Simulation summary

Formula; Functional; Remark; Result
Fe4N(110) (Pm-3m) deposited on BiFeO3(11-20) (R3c); r2SCAN+rVV10 with HSE06 band edges; this method failed a lab check: a barrier's change between two metals on one substrate; "Ec − EF at the interface 1.67 eV; EF − Ev at the interface 1.71 eV"
BaxCa1−xTiO3 (x = 0.5)/KTaO3 heterostructure, (001) orientation, at the in-plane lattice constant of SrTiO3; a dielectric-dependent hybrid with spin–orbit coupling; -; "valence band lineup (Ba0.5Ca0.5TiO3 measured from KTaO3) 0.436 eV; calculated Eg(Ba0.5Ca0.5TiO3) 3.390 eV; calculated Eg(KTaO3) 3.854 eV"
F-43m SiC(110) on Pnma GdAlO3(001); r2SCAN+rVV10 with HSE06 band edges; 4f levels left out; "valence band lineup (SiC measured from GdAlO3) 3.08 eV; conduction band lineup (SiC measured from GdAlO3) -1.53 eV"
Pnma TiSi(110) on I4/mmm TiAl3(001); r2SCAN+rVV10; -; "work of interfacial separation 2.91 J m-2; shortest interatomic distance across the interface 2.37 Å; ΔΦ (TiSi relative to TiAl3) 0.05 eV"